Computed values

monoclinic gallia, silicon-on-gallium substitution adjacent to a zinc-on-gallium substitution, charge +1, spin 1/2, on the Ga site with 4 O at a mean 1.84 Å and the Ga site with 4 O at a mean 1.84 Å, about C1 symmetry, nucleus: Ga with 4 O at 1.82 to 1.87 Å, 3.26 Å from the atom with the most spin; PBEsol on HSE06 geometries (remark: the sign means little, as η is near 1); ⁶⁹Ga quadrupolar coupling constant CQ: 18.9 MHz
wurtzite gallium(III) nitride, zinc-on-gallium substitution adjacent to a zinc-on-gallium substitution, charge 0, spin 1, about Cs symmetry, nucleus: Ga with 4 N at 1.92 to 1.95 Å, 3.7 Å from the atom with the most spin, mean of 2 alike; PBEsol on HSE06 geometries (remark: probably depends on the cell's size); ⁶⁹Ga quadrupolar coupling constant CQ: -6.35 MHz; atomic spin population (Voronoi partitioning): 0.000 electrons